DFT results

NiSnP (P21/c); r2SCAN; states at Fermi level with spin-orbit coupling: 0.15 per eV per atom